Calculated properties

r2SCAN meta-GGA run on cubic zinc oxide (space group Pa3̄) finished: ΔE_f = -1.48 eV/atom [experiment: ZnO (zincite, P63mc): formation enthalpy = -348.3 kJ/mol (298 K)]
r2SCAN meta-GGA run on (101̄4)-oriented rhombohedral Al₄TiO₈ surface (space group R3̄m) (remark: perhaps lowered by a distortion) finished: surface energy = 0.85 J/m2
r2SCAN meta-GGA run on monoclinic Mg₃Mn₂N₄ (space group C2/m) finished: total magnetic moment per atom = 0.02 Bohr magnetons per atom
r2SCAN+U run on orthorhombic LiV₂O₄ (space group Imma) finished: transport spin polarization for the optimal current direction = 0.00 %, maximum altermagnetic splitting ΔE_max = 0.00 eV, avg. altermagnetic splitting ΔE_avg = 0.000 eV, energy of the lowest non-altermagnetic order relative to the lowest altermagnetic order = -10.2 meV per magnetic atom
r2SCAN+U run on monoclinic CaFeScO₄ (space group P2₁/c) finished: ΔE_f = -2.97 eV/atom
r2SCAN meta-GGA run on ScHf2N (space group C2/m) finished: mass density = 10.17 g/cm^3, E_compound − E_competing phases = 16 meV per atom, atomisation energy per atom = 6.47 eV/atom, density of states at the Fermi energy = 0.41 per eV per atom
DFT (PBEsol) run on (116)-oriented tetragonal Zr₃V₂CrAs₃ surface (space group I4/mmm) finished: E_vac − E_F = 3.99 eV
r2SCAN+rVV10 run on monoclinic indium(III) telluride (space group P2/m) finished: ΔE_f = -0.40 eV/atom [experiment: In2Te3 (F-43m): formation enthalpy = -47.4 kcal/mol (298 K, combustion calorimetry)]
r2SCAN meta-GGA run on (213̄1)-oriented hexagonal Zr₃TaOs₃Si₂ surface (space group P6̄2m) finished: surface energy = 2.50 J/m2
r2SCAN meta-GGA run on cubic Pd₄In₃Ge (space group Im3̄m) finished: total magnetic moment per atom = 0.00 Bohr magnetons per atom
r2SCAN meta-GGA run on rhombohedral U₂IrZn₃ (space group R3̄m) finished: ΔE_f = -0.29 eV/atom
r2SCAN meta-GGA run on monoclinic YCu₂O₄ (space group C2/c) finished: shear modulus G = 71 GPa, tensile modulus = 188 GPa